DFT results

Q: What does r2SCAN give for Ba$_4$FeBi$_3$O$_{12}$ in Im$\bar{3}$m?
A: The lattice constant a is 8.507 Å.